formula & system & functional & remark & average length of the stretching bonds [Å] & longitudinal Cartesian force constant between the bonded atoms [eV/Å²] \\
\hline
amorphous SiO2 with 4.1 OH per nm² & band of the antisymmetric C-H stretch of CH3 bonded to C (2 modes per cell) at the reacting site before the step O-H* + O-Ru(EtCp)* → (O)2Ru* + EtCpH (earlier: Ru(EtCp)(dmpd) binds at O-H and loses dmpd as Hdmpd; dmpd = 2,4-dimethylpentadienyl), 1.5 nm² cell & r2SCAN+rVV10 & one small patch, and a learned potential made the glass & 1.093 & 29.9 \\